SG4 predicts that Ta₂HfC (Cmmm, no. 65) (+3% uniaxial strain along [100], other dimensions held) has a density of electronic states g(E) within roughly 0.2 eV on either side of the Fermi level of 0.529 states/eV per atom, a Fermi-surface average of v_F of 4.095 10⁵ m/s, a strain energy E_s of 15.44 meV atom⁻¹ and a stress along the uniaxial loading direction (positive for tension) of 10.13 GPa. vdW-DF2 predicts that Sn₄Ag₂Au (C2/m, no. 12) (+3% biaxial strain in the (001) plane) has a density of electronic states g(E) within roughly 0.2 eV on either side of the Fermi level of 0.425 states/eV per atom. DFT-r2SCAN gives ZnPd₂Co (P4mm, no. 99) (+1.5% biaxial strain in the (001) plane) a density of electronic states g(E) within roughly 0.2 eV on either side of the Fermi level of 0.564 states/eV per atom, a Fermi-surface average of v_F of 3.978 10⁵ m/s, a spin polarization around the Fermi energy of -35.55 %, a maximum site-projected spin moment of 1.936 Bohr magnetons, an element-resolved orbital moment for the most magnetic element of 0.097 Bohr magnetons and a strain energy E_s of 2.798 meV atom⁻¹. DFT-r2SCAN gives In₂GeS₄ (I4̄m2, no. 119) (at 4 GPa) a density of electronic states g(E) within roughly 0.2 eV on either side of the Fermi level of 0.131 states/eV per atom. DFT-r2SCAN predicts that Sn5Si3 (P-4m2) (+2.25% shear strain between [110] and [001]) has a density of electronic states g(E) within roughly 0.2 eV on either side of the Fermi level of 0.080 states/eV per atom, a strain energy E_s of 1.809 meV atom⁻¹ and a shearing stress of 0.887 GPa. rev-vdW-DF2 gives Zr₂Hf₃N₄ (C2/m, no. 12) a density of electronic states g(E) within roughly 0.2 eV on either side of the Fermi level of 0.366 states/eV per atom. r²SCAN+rVV10 gives Al₄NiCo₃ (P3m1, no. 156) a density of electronic states g(E) within roughly 0.2 eV on either side of the Fermi level of 0.598 states/eV per atom, a spin polarization around the Fermi energy of -40.68 %, an isotropic shear modulus μ (Hill approximation) of 58.97 GPa, a Hill-averaged Young's modulus of 154.1 GPa, a stiffness matrix element C11 of 234.7 GPa and a stiffness matrix element C12 of 103.6 GPa. HISS predicts that Se (Pm3̄m, no. 221) has a density of electronic states g(E) within roughly 0.2 eV on either side of the Fermi level of 0.423 states/eV per atom and a Fermi-surface average of v_F of 18.34 10⁵ m/s.